{"formula": "K₂CdGeSe₄", "sg": "I-4, #82", "case": "(100) face, t_film = 3.8 Å", "xc": "HISS", "electron affinity [eV]": 3.24}
{"formula": "Cs₂PoCl₂Br₄", "sg": "I4/mmm, #139", "case": "(101) face, t_film = 12.5 Å", "xc": "r2SCAN+SOC", "theoretical band gap [eV]": 2.31}
{"formula": "Ge₃Si₄", "sg": "R-3m, #166", "case": "neutral V_Si defect (site 4 of 4), supercell of 42 atoms", "xc": "PBEsol", "theoretical gap between filled and empty levels [eV]": 0.000}
{"formula": "Bi₂CuO₄", "sg": "I4/mmm, #139", "xc": "PBEsol+DMFT", "largest lasting moment of a d shell in the paramagnet [μB]": 0.296, "largest instantaneous moment of a d shell [μB]": 0.808, "mass enhancement of the quasiparticles": 2.390}
{"formula": "AlV₃O₆", "sg": "Cm, #8", "xc": "r2SCAN", "mean distance from Al to its 4 nearest neighbours [Å]": 1.897, "mean distance from V to its 4 nearest neighbours [Å]": 1.960}
{"formula": "La₄N₂SSe₂", "sg": "C2/m, #12", "case": "(010) face, t_film = 4.0 Å", "xc": "PBEsol", "theoretical smallest direct gap [eV]": 1.459}
{"formula": "Yb₂MnS₄", "sg": "I4₁/amd, #141", "case": "O_S defect, 1 of 16 replaced", "xc": "PBEsol", "remark": "4f moments left out", "largest spin moment on one atom [μB]": 4.323}
{"formula": "In3AlP2Sb2", "sg": "Cmm2", "case": "neutral P interstitial, 32-atom cell", "xc": "r2SCAN", "theoretical widest gap near the Fermi level [eV]": 0.223, "theoretical gap between filled and empty levels [eV]": 0.223}